{"formula": "KMgPCl6", "sg": "P312", "xc": "hybrid DFT (HSE06)", "calculated band gap [eV]": 4.08}
{"formula": "MgAs₂O₆", "sg": "C2/m", "xc": "DFT (PBEsol)", "lowest optical phonon at the zone centre (negative if imaginary) [cm⁻¹]": 88.50, "mean electronic relative permittivity": 3.474, "long-wavelength refractive index (mean over directions)": 1.864}
{"formula": "ZnLi₂SiS₄", "sg": "Pmn2₁", "xc": "DFT (r2SCAN)", "lowest optical phonon at the zone centre (negative if imaginary) [cm⁻¹]": 76.17, "mean electronic relative permittivity": 4.333, "long-wavelength refractive index (mean over directions)": 2.082}
{"formula": "TeO₃", "sg": "R-3c", "case": "(10-10) in-plane biaxial strain of -1.6%", "xc": "DFT-LDA", "energy relative to the unstrained cell [meV/atom]": 5.658, "mean in-plane stress, positive in tension [GPa]": -4.630}
{"formula": "La₃Ga₂", "sg": "I4/mmm", "xc": "DFT (r2SCAN)", "resistivity times mean free path, ρλ (along c) [10⁻¹⁶ Ω m²]": 26.31}
{"formula": "WRu", "sg": "Pmma", "xc": "DFT (PBEsol)", "lowest optical phonon at the zone centre (negative if imaginary) [cm⁻¹]": 62.55}
{"formula": "GaAl₂P₃", "sg": "P3m1", "case": "at 1 gigapascals", "xc": "WC+SOC", "calculated band gap [eV]": 1.39}
{"formula": "Ba₄CaS₅", "sg": "R-3m", "xc": "DFT (PBEsol)", "elastic constant C13 [GPa]": 35.73, "elastic constant C33 [GPa]": 77.50, "elastic constant C44 [GPa]": 36.78, "Poisson's ratio (Hill average)": 0.265, "longitudinal speed of sound in a polycrystal [km/s]": 4.498, "transverse speed of sound in a polycrystal [km/s]": 2.543}
{"formula": "SrPtCu", "sg": "P-6m2", "xc": "DFT (r2SCAN)", "resistivity from phonons at 300 K (in the basal plane) [μΩ cm]": 5.492, "resistivity from phonons at 300 K (along c) [μΩ cm]": 17.48, "electron-phonon coupling constant λ": 0.135, "electrons' mean free path at 300 K [nm]": 23.71}
{"formula": "MoRu₃Co₂", "sg": "P-6m2", "xc": "hybrid DFT (HSE06)", "magnetic moment [μB per atom]": 1.07}
{"formula": "TiPdNiAu", "sg": "I-4m2", "xc": "DFT (PBEsol)", "volume [Å³ per atom]": 14.1}
{"formula": "BaTaRuAs2", "sg": "I-4m2", "xc": "DFT (PBEsol)", "phonon-limited resistivity at 300 K [μΩ cm]": 89.4}
{"formula": "CuAlC₄N₄", "sg": "P-43m", "xc": "DFT (PBEsol)", "static dielectric constant": 3.5}
{"formula": "AlBP₂", "sg": "P3m1", "case": "+2% [11-20] uniaxial strain", "xc": "PBEsol on HSE06 bands+SOC", "electron mobility at 300 K (mean over directions) [cm²/(V s)]": 840.9, "electron mobility at 300 K (along the stress) [cm²/(V s)]": 1113, "hole mobility at 300 K (mean over directions) [cm²/(V s)]": 425.1, "hole mobility at 300 K (along the stress) [cm²/(V s)]": 258.0, "hole mobility at 300 K (across the stress, on average) [cm²/(V s)]": 508.7}
{"formula": "YSF", "sg": "Pnma", "case": "-3% biaxial strain in the (001) plane, other dimensions held", "xc": "r2SCAN+D3(BJ)", "remark": "without LO-TO splitting", "highest zone-center phonon [cm⁻¹]": 489}
{"formula": "TaNb₄CN₄", "sg": "P3m1", "xc": "DFT (r2SCAN)", "formation energy [eV per atom]": -1.14}